Computed values

Crystal, Space group, Case, Method, Remark, Result
diffusion of the pair of substitutional Cu and a vacancy on Al sites along the coincidence interface of Al3Sc(111) with Ti-terminated TiN(111), -, "1:4 lattice match, 0° rotation, strains of -3.4% and -3.4% in TiN", PBEsol, the same calculation in r2SCAN missed its lab check; an idealized interface, "migration barrier along [101̄] 1.15 eV; migration barrier along [1̄21̄] 1.15 eV; lowest-direction migration energy relative to bulk -0.01 eV; migration barrier in the easiest direction minus the bulk's, plus the segregation energy 0.47 eV"
"SiMe2(NMe2)2 adsorbed on 4H-SiC(0001), with one H on each top Si atom", -, "adsorbed as the whole molecule, 1.02 per square nanometre", r2SCAN+rVV10, not checked against measurements, E_ads (negative for stable adsorption) -0.41 eV
β-ZrF₄(100) + 1 ZrF₄ unit, -, "reaction Zr(dmae)3* + F* → ZrF(dmae)3(g) (dmae = 2-dimethylaminoethoxide) at the added Zr atom (originally bonded to 6 F), in-plane supercell area: 1.54 nm2", RPBE//r2SCAN+rVV10, not checked against measurements, energy change on desorption of the etch product -0.67 eV
Ru₂Al₃, I4/mmm, "Co diffusion by exchange with a vacancy, replacing aluminum, with an aluminum-site vacancy as its partner", optB86b-vdW on r2SCAN geometries, not checked against measurements, "vacancy–solute binding energy, positive for attraction 0.17 eV"
isolated neutral Lu–Pb atom pair, -, "b = 0 trajectory on the lowest electronic state found, as a function of relative translational energy", scalar-relativistic r2SCAN, "not checked against measurements; lacks spin-orbit coupling, which matters here", distance of closest approach at 1 eV 2.189 Å; distance of closest approach at 3 eV 2.071 Å; distance of closest approach at 10 eV 1.841 Å; distance of closest approach at 30 eV 1.580 Å; distance of closest approach at 100 eV 1.281 Å
clean tantalum (110) surface, -, "ordered monolayer of the phosphonic acid C18H39O3P (R-PO(OH)2 → RPO3H* + ½ H2, R = octadecyl)", BEEF-vdW on rev-vdW-DF2 geometries, "not checked against measurements; a small difference, which magnifies errors", differential reaction energy per molecule from 4.35 to 5.21 molecules/nm² (negative = favorable) -1.9 eV
otherwise H-covered InN(0001)-(2×2) N-adatom surface, -, "reaction C2H5* + H* → C2H6(g) (recombinative desorption) at an adatom and the nearest rest atom (N-C2H5 and In-H), 1.30 nm² simulation cell", r2SCAN+rVV10, -, net Bader charge of the reacting In atom at the saddle point 1.43 e; net Bader charge of the reacting N atom at the saddle point -1.25 e; net Bader charge of the reacting H atom at the saddle point -0.32 e; net Bader charge of the reacting C atom at the saddle point 0.04 e
gas-phase oxidative addition WCp2 + H2 → WH2Cp2, -, -, transition-state theory with Eckart tunneling on r2SCAN-D4//ωB97X-D3(BJ), "the same calculation in ωB97M-V missed its lab check on rates; spin-contaminated; needs a change of spin, so may be far slower; another path, which needs no crossing of spins, may set the rate; may be far slower at low pressure; strong spin-orbit coupling is left out", "log10 k (k in cm³ molecule⁻¹ s⁻¹, 100 °C, singlet path, high-pressure limit) -17.0; log10 k (k in cm³ molecule⁻¹ s⁻¹, 200 °C, singlet path, high-pressure limit) -15.7; log10 k (k in cm³ molecule⁻¹ s⁻¹, 300 °C, singlet path, high-pressure limit) -14.7; log10 k (k in cm³ molecule⁻¹ s⁻¹, 400 °C, singlet path, high-pressure limit) -14.1"
extra H atom at an interstitial site near the amorphous Al₂O₃/amorphous Si₃N₄ interface, -, "4.0 Å into amorphous Si₃N₄ from interface 2, bonded to 1 N at charge +1 and to 1 N at charge -1, EF at the VBM of amorphous Si₃N₄, H₂ molecule reference", HSE06, one site in one model; not checked against measurements, ΔHf (q = +1) -3.15 eV
an O vacancy near the interface of La-doped HfO2/SiO2 on Si(001), -, "1.0 Å into the amorphous HfO2 from interface 2, the first interface of SiO2 with HfO2, total charge 0, reaction: the O vacancy + H2 → 2 H on its cations", HISS + transition-state theory with a kT/h prefactor, one path at one site in one model; not checked against measurements, "log₁₀ of the forward reaction rate (s⁻¹) including zero-point energy at 125 °C 6.6; log₁₀ of the forward reaction rate (s⁻¹) including zero-point energy at 400 °C 9.4; log10 of the backward rate constant in s⁻¹, including ZPE correction, at 125 °C -2.0; log10 of the backward rate constant in s⁻¹, including ZPE correction, at 400 °C 4.3"
bare Pd(111) surface, -, "N atom (in C2H6N; bonded to 2 C, and to 2 Pd of the surface) of the adsorbed product of the step Ti(NMe2)4 → Ti(NMe2)3* + NMe2*, surface coverage 0.95 nm⁻²", r2SCAN on r2SCAN+rVV10 geometries, the product may have lower forms, "Bader atomic charge q(N) in the electronic ground state -0.99 e; QTAIM charge of N in the presence of the core hole, including the hole's charge -1.09 e; number of electrons gained by the adsorbate on core-hole formation from Bader analysis, which overestimates the charge transfer 0.81"
bare Cu(100), -, "surface Cu atom (bonded to 8 Cu, and to N of the adsorbate; level with the adsorbate-free surface's top heavy atom; one of 4 alike) beside reacted NF3 (split into FN (on Cu) and 2 × F (on Cu)), coverage 0.99 per nm²", r2SCAN+rVV10, other products may be lower, minimum bond distance r_min(Cu–Cu) 2.48 Å; longest Cu–Cu bond length 2.60 Å; r(Cu_surf–N_ads) 1.97 Å
"ZnO (hexagonal, P63mc) with 2.78% V occupancy on the Zn site (1.2×10²¹ cm⁻³)", -, "non-SOC calculation, ordered array of neutral impurities, host at its undoped r2SCAN lattice constants", LAK on r2SCAN geometries, not checked against measurements, "electron–dopant coupling strength (RMS matrix element × cell volume, Δk = 0.60 Å⁻¹, 1.05 eV from the CB edge) 20 eV Å³"
gaseous Cr(CO)4, -, name: tetracarbonylchromium, binary-encounter-Bethe (BEB) theory on Hartree-Fock orbitals with an ωB97M-V threshold, not checked against measurements; its ionization threshold is unsure, total electron ionization cross section at 8 eV 0.0207 Å²; total electron ionization cross section at 10 eV 0.371 Å²
anatase (TiO₂), -, "Cu substitutional on Ti (Cu_Ti), spin state with total moment 3 μB for defect charge 0 and 2 μB for defect charge -1", r²SCAN, the same atoms are lower as another defect; such energies were too low in their lab check, vertical emission energy for radiative electron capture at charge state 0 1.45 eV
"TiO₂ (anatase, 16 f.u. cell, 1 S in place of O)", -, "stress-free, space group P1, the ideal anatase cell's axes a ≤ b", PBEsol, "the same calculation in r2SCAN+rVV10 missed its lab check; functionals give different space groups; the cell is polar, so this may be a frozen ferroelectric's response", soft-mode frequency along the a axis 236 cm-1; soft TO mode frequency for E ∥ b 75 cm-1; frequency of the soft mode polarized along c 321 cm-1; fractional soft-mode contribution to ε_ion along a 0.15; soft-mode share of the b-axis lattice permittivity 0.16; fractional soft-mode contribution to ε_ion along c 0.23
alpha-quartz SiO2, P3221, "C on Si's site next to Hf on Si's site, charge +1, spin 1/2, about C1 symmetry, nucleus: Si with 4 O at 1.59 to 1.68 Å, 1.68 Å from the atom with the most spin", HSE06, -, net unpaired spin inside the atomic Voronoi polyhedron -0.007 electrons; s-orbital spin population in the atom's PAW sphere -0.004 electrons; PAW-sphere p spin population of the atom -0.010 electrons; Nd↑ − Nd↓ in the atom's PAW sphere 0.001 electrons
reaction MoH2Cp2* + H* → MoH2(Cp)* + CpH* on Mo(110), -, -, harmonic transition-state theory on RPBE//rev-vdW-DF2, "an adsorbate's ring lies on the surface, and has nearly left its metal; the saddle is only one stage's, and another may be higher; the barrier may be far too high, as the path may not begin at the reactant's lowest pose; DFT didn't follow the whole path", "log10 of the forward rate constant in s⁻¹ at 200 °C, per site at unit coverages 2.7; log10 of the forward rate constant in s⁻¹ at 300 °C, per site at unit coverages 4.5; log10 of the forward rate constant in s⁻¹ at 400 °C, per site at unit coverages 5.8"
IrSi, Pnma, "S trapped at a vacancy of Ir, S next to 4 Si and 1 Ir", r2SCAN+rVV10 on rescaled r2SCAN geometries, not checked against measurements, "Eb of interstitial S to the vacancy (no ZPE, Eb > 0 for attraction) 2.38 eV; S–vacancy binding energy (relative to interstitial S, positive for attraction, with r2SCAN ZPE correction) 2.41 eV"
zircon (ZrSiO₄), -, "P substitutional on Si (P_Si), charge 0, spin 1/2, about Cs symmetry, nucleus: O with 1 P at 1.55 Å and 2 Zr at 2.24 to 2.35 Å, 4.35 Å from the atom with the most spin, mean of 2 alike", PBEsol on HSE06 geometries, this charge is never the stable one; not a gapped ground state in this method, a_iso(¹⁷O) -5.28 MHz; ¹⁷O dipolar hyperfine coupling T (A∥ = a_iso + 2T) -0.14 MHz; ¹⁷O quadrupolar coupling constant CQ -5.15 MHz; net unpaired spin inside the atomic Voronoi polyhedron 0.003 electrons
ZrSi₂, Cmcm, "freestanding 1.91-nm-thick (110)-oriented thin film, [001] transport at 300 K, 32-atomic-layer slab with two Si-terminated surfaces, each cleaved 0.37 Å above the underlying Si layer, from projections onto atom-centered spheres", r²SCAN, -, fraction of the ballistic conductance carried by layer 1 from the top (Si) 5.0 %; fraction of the ballistic conductance carried by layer 2 from the top (Si) 3.0 %; fraction of the ballistic conductance carried by layer 3 from the top (Si) 3.6 %; fraction of the ballistic conductance carried by layer 4 from the top (Zr) 6.9 %; fraction of the ballistic conductance carried by layer 5 from the top (Zr) 7.4 %; fraction of the ballistic conductance carried by layer 6 from the top (Si) 1.4 %
HI adsorbed on Ir(111) precovered with 1.9 hfac per nm², -, "1.61 nm² cell, hfac: hexafluoroacetylacetonate", r2SCAN+rVV10//rev-vdW-DF2, the same calculation in rev-vdW-DF2 missed its lab check on clean surfaces, adsorption energy (negative values indicate binding) -0.96 eV
aqueous half-reaction [As(C2O4)(OH)4]⁻ + 2 e⁻ ⇌ [AsO2(C2O4)]³⁻ + 2 H2O, -, "ligand, in any protonation state: oxalate", ωB97M-V/SMD//B3LYP-D4 with 12 explicit outer waters, the method's mean absolute error on like measurements is 0.19 V, E⁰ vs. standard hydrogen electrode -0.18 V
GaN(101̄0) (clean surface), -, "C atom (in C2H5; bonded to 3 H and C; 2.7 Å above the adsorbate-free surface's top heavy atom) of reacted AlEt3 (split into C2H5Al (on Ga and N) and 2 × C2H5 (on Ga)), surface coverage 1.01 nm⁻²", r2SCAN ΔSCF on r2SCAN+rVV10 geometries, not checked against measurements; other products may be lower, C 1s chemical shift ΔEb against C with 3 H and one C as neighbours in a free triethylaluminium (TEAl) molecule -1.08 eV; initial-state contribution to the C 1s core-level shift relative to C bonded to 3 H and C in gaseous AlEt3 0.28 eV; ΔBE_final(C 1s) vs. C bonded to 3 H and C in gas-phase TEAL -1.36 eV
tetragonal P42/nmc Hf₀.₅Zr₀.₅O₂ with Ba substituting 3.12% of the cation sites and charge-compensating vacancies on 1.56% of the O sites, -, "epitaxially strained to the (111) plane of the polar phase at +2% biaxial strain, in its own lowest-energy orientation, single Zr₁₆Hf₁₅BaO₆₃ SQS", HSE06 on r2SCAN+rVV10 geometries, "not checked against measurements; the tetragonal cell is distorted, and is tetragonal only on average", theoretical energy band gap (counting any defect levels) 5.44 eV
amorphous Ga-Zn oxide (Ga:Zn = 1:5), -, "O atom (bonded to 4 Zn; 2.80 Å from the defect) at interstitial H (charge +1; as a hydroxyl; nearest metals Zn at 2.4 Å, Zn at 2.4 Å, Zn at 2.5 Å, Zn at 2.6 Å and Zn at 2.8 Å)", LAK on r2SCAN geometries, such values missed their lab check; a learned potential made the glass; includes a lasting rearrangement of the glass, C_Q(¹⁷O) 2.09 MHz
gaseous Co(allyl), -, name: (allyl)cobalt, G0W0@ωB97X-D3(BJ)//ωB97X-D3(BJ), not checked against measurements, "IE of occupied level 1, numbered from the top with degenerate levels merged 6.6 eV; IE of occupied level 2, numbered from the top with degenerate levels merged 7.2 eV; IE of occupied level 3, numbered from the top with degenerate levels merged 7.6 eV; IE of occupied level 4, numbered from the top with degenerate levels merged 7.7 eV; IE of occupied level 5, numbered from the top with degenerate levels merged 8.7 eV; IE of occupied level 6, numbered from the top with degenerate levels merged 8.9 eV"
non-crystalline In–Ga–Zn oxide with [In]:[Ga]:[Zn] = 1:4:1, -, "O atom (bonded to 1 In and 2 Ga; 3.88 Å from the defect) at an O vacancy (charge +2; the missing O was bonded to 3 Ga; nearest metals Ga at 1.6 Å, Ga at 2.3 Å, Ga at 3.0 Å, Ga at 3.2 Å and Ga at 3.3 Å)", r²SCAN, "not checked against measurements; a learned potential made the glass; includes a lasting rearrangement of the glass; without the cell's charged background, about 0.2 eV higher per unit of positive charge; with the core hole its sign may differ", "O 1s binding energy shift in the initial-state approximation, relative to the O mean in the pristine film 0.49 eV; initial-state chemical shift of the O 1s XPS binding energy from the same atom's defect-free value 0.02 eV"
"Al/Mo co-substituted Pca2₁ HfO₂ (Al on 12.5% of cation sites, Mo on 6.25% of cation sites)", -, "σ = 0, single SQS configuration, Hf₂₆Al₄Mo₂O₆₄", PBEsol, not checked against measurements, mean optical dielectric constant 5.23
substitutional Sn at the Al site of the Σ5 (310)[001] symmetric tilt grain boundary in CsCl-type IrAl, -, "Al substitutional site, 2.0 Å off the boundary plane, 1 solute/0.85 nm²", r²SCAN, not checked against measurements, segregation energy relative to a substitutional site in bulk IrAl (negative = favorable segregation) -1.52 eV
I* on Ni/Si-terminated NiSi(111) with 8.6 CO* per nm², -, periodic surface cell of 1.16 square nanometres, rev-vdW-DF2, "the surface itself rearranges; the layer rearranges into a higher form than its reference, and a lower one may exist", shortest I–Si bond length between adsorbate and surface 2.52 Å
amorphous gallium-zinc oxide (2:1 Ga:Zn), -, "Ga atom (bonded to 4 O; 3.47 Å from the defect) at interstitial H (charge -1; as a hydroxyl; nearest metals Ga at 2.5 Å, Ga at 2.5 Å, Ga at 2.6 Å, Ga at 3.0 Å and Ga at 3.1 Å)", r²SCAN, "such values missed their lab check; a learned potential made the glass; metals trap two of the electrons; includes a lasting rearrangement of the glass; the sign means little, as η is near 1", nuclear quadrupole coupling constant C_Q of ⁷¹Ga 14.2 MHz; EFG tensor asymmetry 0.99